{"compound": "CoMn2O6Ti", "space_group": "R3, rhombohedral", "system": "Cd_Mn (site 1 of 2), 1 in 8", "method": "N12", "remark": "doubtful", "substitution energy [eV]": 2.1}
{"compound": "IPdTe", "space_group": "P42/mmc, tetragonal", "system": "Br_Te, 1 in 8", "method": "HSE06", "remark": "doubtful: the cells may differ in a second way, such as a distortion that only some of them made, so their differences needn't come from the stated change", "substitution energy [eV]": 0.2}
{"compound": "Co8Nb2TaW", "space_group": "P3m1, trigonal", "system": "vanadium dopant on a Nb site (next to 12 Co, 1 Nb and 3 W), 1 in 6", "method": "MACE-MPA-0 (machine-learned potential)", "substitution energy [eV]": 0.4}
{"compound": "Al3IrPd2Y3", "space_group": "P31m, trigonal", "system": "Au_Pd, 1 in 6", "method": "optB88-vdW", "remark": "doubtful: it includes the strain energy of another functional's geometry", "substitution energy [eV]": 0.2}
{"compound": "pyrite-type PdSe2", "system": "Be_Pd, 1 in 16", "method": "PBEsol", "substitution energy [eV]": 0.2}
{"compound": "Ag2GeTe4Zn", "space_group": "I-4, tetragonal", "system": "As_Te, 1 in 16", "method": "PBEsol", "substitution energy [eV]": 0.8}
{"compound": "Al12W", "space_group": "Im-3, cubic", "system": "Na_Al, 1 in 24", "method": "rev-vdW-DF2", "remark": "doubtful: it includes the strain energy of another functional's geometry", "substitution energy [eV]": 1.7}
{"compound": "ordered LaNiGe0.5Si0.5", "space_group": "P-6m2, hexagonal", "system": "Co_Ni (next to 3 Ge), 1 in 8", "method": "PBEsol", "substitution energy [eV]": 0.5}